Calculated properties

compound  space group  case  theory  remark  core-level As 3d binding-energy shift (relative to the perfect crystal) [eV]  initial-state part of the As 3d shift (relative to the perfect crystal) [eV]  final-state (screening) part of the As 3d shift (relative to the perfect crystal) [eV]
zinc-blende GaAs  F-43m  C on As's site, charge -1, atom: As with 4 Ga at 2.45 to 2.52 Å, 3.9 Å from the defect  r²SCAN ΔSCF  such values missed their lab check; one k-point can split like atoms by about 0.3 eV  -0.29  -0.28  -0.01